[transition-state theory on HSE06-D3(BJ)//r2SCAN+rVV10] amorphous Ta2O5 with 4.7 OH/nm², reaction [C4H9O3P]H* + MoCl5 → [C4H9O3P]MoCl4* + HCl at a full inhibitor layer of butylphosphonic acid (bound by BuPO3H2 + OH* → PC4H10O3* + H2O; 4.7 per nm²), cell footprint 1.27 nm², gas pressure set to 10 Pa (remark: not checked against measurements; an unconfirmed saddle; one patch of a glass that a learned potential made; the slab has a lower form; with estimated vibrations): kB T² d ln k/dT for the reaction from the adsorbed state at 400 °C = 2.61 eV, lg(k/s⁻¹) for the reaction starting from the adsorbed state, 400 °C = -6.7, lg of the reactive collision probability at the surface at 400 °C = -19.0
[transition-state theory on r2SCAN+rVV10] clean W(110), reaction Hthd → C11H19O2* + H* (in which further bonds part too; Hthd = 2,2,6,6-tetramethyl-3,5-heptanedione (enol)), cell footprint 1.48 nm², gas pressure set to 10 Pa (remark: this method missed its lab check on sticking probabilities): kB T² d ln k/dT for the reaction from the adsorbed state at 250 °C = 0.49 eV, log10 of the prefactor of the reaction from the adsorbed state in s⁻¹ at 250 °C = 12.9, lg(k/s⁻¹) for the reaction starting from the adsorbed state, 250 °C = 8.1, lg of the reactive collision probability at the surface at 250 °C = 0.0
[transition-state theory on rev-vdW-DF2//r2SCAN+rVV10] methylated a-SiO2 slab modeling SiOCH, bearing 2.8 Si-CH3 groups and 1.4 OH groups per nm², reaction O-H* + Ru(EtCp)(NC4H4) → O-Ru(EtCp)* + pyrrole (Ru(EtCp)(NC4H4) = (ethylcyclopentadienyl)(pyrrolyl)ruthenium) at a full inhibitor layer of bis(dimethylamino)dimethylsilane (bound by SiMe2(NMe2)2 + H* → SiC4H12N* + C2H7N; 0.7 per nm²), cell footprint 1.45 nm², gas pressure set to 10 Pa (remark: not checked against measurements; from a constrained structure, not a true saddle; one patch of a glass that a learned potential made; the slab may have a lower form; the true top may be higher; with estimated vibrations): kB T² d ln k/dT for the reaction from the adsorbed state at 250 °C = 1.22 eV, lg(k/s⁻¹) for the reaction starting from the adsorbed state, 250 °C = 0.1, log kb (base 10, backward reaction, s⁻¹) at 250 °C = 11.9, lg of the reactive collision probability at the surface at 250 °C = -14.0
[transition-state theory on ωB97M-V//r2SCAN+rVV10] amorphous Al2O3 with 7.2 OH/nm², reaction Mo(CO)6 → Mo(CO)5* + CO at a full inhibitor layer of (dimethylamino)trimethylsilane (bound by SiMe3(NMe2) + H* → SiC3H9* + C2H7N; 2.7 per nm²), less one molecule per cell,, cell footprint 1.11 nm², gas pressure set to 10 Pa (remark: not checked against measurements; one patch of a glass that a learned potential made; the slab has a lower form; with estimated vibrations): kB T² d ln k/dT for the reaction from the adsorbed state at 250 °C = 1.29 eV, lg(k/s⁻¹) for the reaction starting from the adsorbed state, 250 °C = -1.0, log kb (base 10, backward reaction, s⁻¹) at 250 °C = 3.5, lg of the reactive collision probability at the surface at 250 °C = -11.3
[transition-state theory on r2SCAN+rVV10] bare TiN(100) surface, reaction acetone → C3H5O* + H* (by C-H scission, on the surface's metal atoms), cell footprint 1.16 nm², gas pressure set to 10 Pa (remark: this method missed its lab check on sticking probabilities): kB T² d ln k/dT for the reaction from the adsorbed state at 250 °C = 1.03 eV, log10 of the prefactor of the reaction from the adsorbed state in s⁻¹ at 250 °C = 14.2, lg(k/s⁻¹) for the reaction starting from the adsorbed state, 250 °C = 4.3, log kb (base 10, backward reaction, s⁻¹) at 250 °C = 3.3, lg of the reactive collision probability at the surface at 250 °C = -2.3
[transition-state theory on r2SCAN+rVV10] amorphous TiO2 with 4.1 OH/nm², reaction [C4H9S]* + Ru(tmm)(CO)3 → [C4H9S]Ru(tmm)(CO)2* + CO (Ru(tmm)(CO)3 = tricarbonyl(trimethylenemethane)ruthenium) at a full inhibitor layer of butanethiol (bound by BuSH + OH* → C4H9S* + H2O; 2.7 per nm²), cell footprint 1.46 nm², gas pressure set to 10 Pa (remark: not checked against measurements; from a constrained structure, not a true saddle; one patch of a glass that a learned potential made; with estimated vibrations): kB T² d ln k/dT for the reaction from the adsorbed state at 250 °C = 1.39 eV, log10 of the prefactor of the reaction from the adsorbed state in s⁻¹ at 250 °C = 12.7, lg(k/s⁻¹) for the reaction starting from the adsorbed state, 250 °C = -0.6, log kb (base 10, backward reaction, s⁻¹) at 250 °C = 9.9, lg of the reactive collision probability at the surface at 250 °C = -12.0
[transition-state theory on rev-vdW-DF2//r2SCAN+rVV10] amorphous Si3N4 with 4.3 NH2 and 4.3 NH per nm², reaction [C5H9O2]* + MoCl5 → Cl* + [C5H9O2]MoCl4 at a full inhibitor layer of pivalic acid (bound by tBuCOOH + NH2* → C5H9O2* + NH3; 3.4 per nm²), 1.16 nm² cell, gas at 10 Pa (remark: not checked against measurements; from a constrained structure, not a true saddle; its edge-sharing tetrahedra may be unusually reactive; one patch of a glass that a learned potential made; the slab has a lower form; with estimated vibrations): kB T² d ln k/dT for the reaction from the adsorbed state at 400 °C = 5.57 eV, lg(k/s⁻¹) for the reaction starting from the adsorbed state, 400 °C = -31.1, lg of the reactive collision probability at the surface at 400 °C = -45.0
[transition-state theory on optB88-vdW//r2SCAN+rVV10] hydroxylated monoclinic ZrO2 (-111) surface with a bridging OH density of 4.5 nm⁻², reaction Mo(C6H6)2 → Mo(C6H6)* + C6H6, cell footprint 1.33 nm², gas pressure set to 10 Pa (remark: r2SCAN+rVV10 missed its lab check on sticking probabilities; a lower path may exist; from a constrained structure, not a true saddle; with estimated vibrations): kB T² d ln k/dT for the reaction from the adsorbed state at 250 °C = 2.17 eV, lg(k/s⁻¹) for the reaction starting from the adsorbed state, 250 °C = -8.6
[transition-state theory on rev-vdW-DF2//r2SCAN+rVV10] AlN(0001) with θ(NH2) = 0.75 and θ(NH3) = 0.25 per top-layer Al atom, reaction Hacac → C5H7O2* + H* (Hacac = acetylacetone (enol)), cell footprint 1.00 nm², gas pressure set to 10 Pa (remark: this method missed its lab check on sticking probabilities; from a constrained structure, not a true saddle; the polar slab has an unscreened field; with estimated vibrations): kB T² d ln k/dT for the reaction from the adsorbed state at 250 °C = 0.66 eV, lg(k/s⁻¹) for the reaction starting from the adsorbed state, 250 °C = 6.5, log kb (base 10, backward reaction, s⁻¹) at 250 °C = 7.3, log10 of the forward turnover frequency in s⁻¹ at 250 °C, neglecting the reverse reaction = -1.9
[transition-state theory on ωB97M-V//r2SCAN+rVV10] amorphous HfO2 with 6.7 OH/nm², reaction O-H* + HfCp(NMe2)3 → O-Hf(C5H5)(NMe2)2* + HNMe2 (HfCp(NMe2)3 = (cyclopentadienyl)tris(dimethylamido)hafnium) at a full inhibitor layer of ethanethiol (bound by EtSH + OH* → C2H5S* + H2O; 3.3 per nm²), cell footprint 1.19 nm², gas pressure set to 10 Pa (remark: not checked against measurements; a surface atom is drawn up, over an unknown barrier; an unconfirmed saddle; one patch of a glass that a learned potential made; with estimated vibrations): kB T² d ln k/dT for the reaction from the adsorbed state at 250 °C = 0.74 eV, lg(k/s⁻¹) for the reaction starting from the adsorbed state, 250 °C = 3.7, log kb (base 10, backward reaction, s⁻¹) at 250 °C = 6.6, lg of the reactive collision probability at the surface at 250 °C = -6.5
[transition-state theory on optB88-vdW//r2SCAN+rVV10] native cobalt oxide, modelled as wurtzite CoO(0001) with 5.7 bridging OH/nm², reaction O-H* + hexyne → O-(hexyne·H)* (hexyne = 3-hexyne), cell footprint 1.40 nm², gas pressure set to 10 Pa (remark: r2SCAN+rVV10 missed its lab check on sticking probabilities; a lower path may exist; this method nearly closes the oxide's gap): kB T² d ln k/dT for the reaction from the adsorbed state at 250 °C = 0.39 eV, lg(k/s⁻¹) for the reaction starting from the adsorbed state, 250 °C = 7.3, log kb (base 10, backward reaction, s⁻¹) at 250 °C = -2.3, lg of the reactive collision probability at the surface at 250 °C = -3.2
[transition-state theory on rev-vdW-DF2//r2SCAN+rVV10] clean Ru(0001), reaction [C4H10O3P]H* + HfCl4 → [C4H10O3P]HfCl3* + HCl at a full inhibitor layer of butylphosphonic acid (bound by BuPO3H2 → PC4H10O3* + ½ H2; 5.7 per nm²), cell footprint 1.57 nm², gas pressure set to 10 Pa (remark: not checked against measurements; a higher saddle may lie on the way; an unconfirmed saddle; the reference layer relaxed to a lower form; with estimated vibrations): kB T² d ln k/dT for the reaction from the adsorbed state at 250 °C = 1.40 eV, lg(k/s⁻¹) for the reaction starting from the adsorbed state, 250 °C = -1.5, lg of the reactive collision probability at the surface at 250 °C = -17.5
[transition-state theory on r2SCAN+rVV10] clean Mo(110), reaction Al(iBu)3 → Al(iBu)2* + iBu* (Al(iBu)3 = triisobutylaluminium), cell footprint 1.54 nm², gas pressure set to 10 Pa (remark: this method missed its lab check on sticking probabilities): kB T² d ln k/dT for the reaction from the adsorbed state at 250 °C = 0.12 eV, log10 of the prefactor of the reaction from the adsorbed state in s⁻¹ at 250 °C = 13.2, lg(k/s⁻¹) for the reaction starting from the adsorbed state, 250 °C = 12.1, log kb (base 10, backward reaction, s⁻¹) at 250 °C = 4.8, lg of the reactive collision probability at the surface at 250 °C = 0.0
[transition-state theory on optB88-vdW//r2SCAN+rVV10] disordered RuO2 layer on Ru(0001), with 3.8 OH per nm² (a model of ruthenium's native oxide), reaction [C2H3O2]* + Hf(NMe2)4 → NMe2* + [C2H3O2]Hf(NMe2)3* (Hf(NMe2)4 = tetrakis(dimethylamido)hafnium) at a full inhibitor layer of acetic acid (bound by AcOH + OH* → C2H3O2* + H2O; 3.8 per nm²), 1.57 nm² cell, gas at 10 Pa (remark: not checked against measurements; from a constrained structure, not a true saddle; its electronic state is in doubt; one patch of a glass that a learned potential made; other bonds change too; with estimated vibrations): kB T² d ln k/dT for the reaction from the adsorbed state at 250 °C = 0.23 eV, lg(k/s⁻¹) for the reaction starting from the adsorbed state, 250 °C = 10.9, log kb (base 10, backward reaction, s⁻¹) at 250 °C = 8.4, log10 of the forward turnover frequency in s⁻¹ at 250 °C, neglecting the reverse reaction = 4.1
[transition-state theory on rev-vdW-DF2//r2SCAN+rVV10] Si(100)-2×1:H, with a single H on every dimer atom, reaction GeH4 → GeH3* + H* (opening one of the surface's Si-Si bonds), cell footprint 1.18 nm², gas pressure set to 10 Pa (remark: this method missed its lab check on sticking probabilities): kB T² d ln k/dT for the reaction from the adsorbed state at 250 °C = 2.12 eV, lg(k/s⁻¹) for the reaction starting from the adsorbed state, 250 °C = -7.9, log kb (base 10, backward reaction, s⁻¹) at 250 °C = -8.7, lg of the reactive collision probability at the surface at 250 °C = -21.2
[transition-state theory on rev-vdW-DF2//r2SCAN+rVV10] clean Cu(111), reaction RuO4 → RuO3* + O* at a full inhibitor layer of pivalic acid (bound by tBuCOOH → C5H9O2* + ½ H2; 3.4 per nm²), less one molecule per cell,, cell footprint 1.48 nm², gas pressure set to 10 Pa (remark: not checked against measurements; the inhibitors move aside, over an unknown barrier; with estimated vibrations): kB T² d ln k/dT for the reaction from the adsorbed state at 250 °C = 0.92 eV, lg(k/s⁻¹) for the reaction starting from the adsorbed state, 250 °C = 4.3, log kb (base 10, backward reaction, s⁻¹) at 250 °C = 10.9, log10 of the forward turnover frequency in s⁻¹ at 250 °C, neglecting the reverse reaction = 4.0
[transition-state theory on optB88-vdW//r2SCAN+rVV10] OH-covered Cu2O(100) (5.6 bridging OH per nm²), a model for native Cu oxide, reaction O-H* + RuO4 → O-RuO3(OH)*, cell footprint 1.43 nm², gas pressure set to 10 Pa (remark: r2SCAN+rVV10 missed its lab check on sticking probabilities; a lower path may exist; a structure isn't fully relaxed; an electron probably moves on adsorption; its electronic state is in doubt; the path was followed in a higher electronic state): kB T² d ln k/dT for the reaction from the adsorbed state at 250 °C = 0.91 eV, lg(k/s⁻¹) for the reaction starting from the adsorbed state, 250 °C = 3.7, log10 of the forward turnover frequency in s⁻¹ at 250 °C, neglecting the reverse reaction = 3.6
[transition-state theory on optB88-vdW//r2SCAN+rVV10] amorphous MoO3 with 4.1 OH per nm² (a model of molybdenum's native oxide), reaction O-H* + Si(nPr)(OMe)3 → O-Si(nPr)(OMe)2* + MeOH (Si(nPr)(OMe)3 = trimethoxy(propyl)silane), 1.46 nm² cell, gas at 10 Pa (remark: r2SCAN+rVV10 missed its lab check on sticking probabilities; a lower path may exist; one patch of a glass that a learned potential made): kB T² d ln k/dT for the reaction from the adsorbed state at 250 °C = 0.98 eV, lg(k/s⁻¹) for the reaction starting from the adsorbed state, 250 °C = 2.4, log kb (base 10, backward reaction, s⁻¹) at 250 °C = 3.4, lg of the reactive collision probability at the surface at 250 °C = -6.5